First-principles data

| Compound | Symmetry | Case | Method | Remark | Result |
|---|---|---|---|---|---|
| WNb2S4Se2 | - | Sb_Se center in a sheet, 1 out of 8 | LDA | - | near-Fermi-level density of states (DOS, window half-width ≈ 0.4 eV) 0.527 states/eV per atom |
| D019 WIr3 | P63/mmc | (10-10) surface, 19.0 Å film | HSE06 | doubtful: it includes the strain energy of another functional's geometry | E_surf 3.37 J/m^2 |
| SnPtRh2 | P4/mmm | - | HSE06 | - | near-Fermi-level density of states (DOS, window half-width ≈ 0.4 eV) 0.505 states/eV per atom |
| ordered W0.75Mo0.25SeTe | P-6m2 | neutral Mo_W center (next to 3 Se and 3 Te), 48 atoms per supercell | HSE06 | - | calculated widest band gap in the vicinity of the Fermi level 0.862 eV; calculated energy gap between occupied and unoccupied states 0.862 eV |